Formula  Symmetry  Functional  Mean atomic volume [Å³/atom]
Au$_{2}$HfPtSr  Pmmn  r2SCAN  23.2